Simulation summary

interstitially N-doped (011) twin boundary in MnP-type NiSi, boundary loaded with 1.51 solute atoms per nm² by r2SCAN meta-GGA (remark: not checked against measurements) -> segregation energy from the same sort of site in bulk NiSi (negative if bound) at the most stable site -0.25 eV
model ruthenium native oxide, disordered RuO2 on Ru(0001), OH density 3.8 per nm², reaction Ru(tmm)(CO)3 → Ru(tmm)(CO)2* + CO (Ru(tmm)(CO)3 = tricarbonyl(trimethylenemethane)ruthenium) at a full inhibitor layer of aniline (bound by aniline + OH* → C6H6N* + H2O; 3.8 per nm²), less one molecule per cell,, lateral cell area: 1.57 nm² by rev-vdW-DF2//r²SCAN+rVV10 (remark: not checked against measurements; from a constrained structure, not a true saddle; its electronic state is in doubt; one patch of a glass that a learned potential made; the true top may be higher) -> transition-state energy relative to the separated reactants 0.97 eV, barrier height measured from the adsorbed state 1.76 eV, change in transition-state energy on inhibition, inhibited minus uninhibited, most favourable site on each surface 0.39 eV
SiCl2 adsorbed on the clean Cu(111) surface, coverage 1.14 per nm², reacted: split into SiCl (on Cu) and Cl (on Cu), 1 Si-Cl bond opened by r²SCAN+rVV10 (remark: this method missed its lab check; other products may be lower) -> reaction energy for chemisorption from the gas, with reaction at the surface (negative = exothermic) -2.59 eV
decomposition of adsorbed HCOOH to adsorbed HCO and adsorbed OH on Mo(110) with 5.3 preadsorbed Br atoms per nm², simulation cell of 1.12 nm² in the surface plane by harmonic transition-state theory on rev-vdW-DF2 (remark: this method missed its lab check on clean surfaces' barriers; the layer rearranges into a higher form than its reference, and a lower one may exist; any barrier to entering the layer is left out) -> base-10 logarithm of the reaction probability per incident gas molecule at 300 °C, if not blocked by the layer 0.0
gas-phase dissociation Sn(tBu)(NMe2)⁺ → Sn(tBu) + NMe2⁺ by ωB97M-V//ωB97X-D3(BJ) (remark: not checked against measurements; a ground state's spin is unsure; the ion is taken intact, though it has a lower isomer) -> dissociation energy (T = 0 K) 4.44 eV
pristine Rh(111), C atom (bonded to 3 H and C; one of 2 alike) of intact adsorbed AlMe2(OiPr), 1.01 nm⁻² coverage by r²SCAN+rVV10 (remark: partly dissociated, with a bond stretched by over 18%; at best metastable, as a reacted form is lower) -> minimum bond distance r_min(C–H) 1.09 Å, distance from C to its farthest bonded H neighbor 1.10 Å, d_C-C 1.51 Å, height h above the top non-H atom of the adsorbate-free slab 3.4 Å
the gas-phase dissociative ionization e⁻ + MoCl3(NCMe) → MoCl2(NCMe) + Cl⁺ + 2 e⁻, NCMe: acetonitrile by r²SCAN-D4//ωB97X-D3(BJ) (remark: not checked against measurements) -> 0 K thermochemical threshold energy 16.01 eV
gaseous BrNO, name: nitrosyl bromide by r²SCAN-D4//ωB97X-D3(BJ) (remark: not checked against measurements) -> IP_vert 10.57 eV, adiabatic IP 10.15 eV, vertical electron affinity (VEA) 1.37 eV, AEA (anion consists of loosely bound fragments) 2.13 eV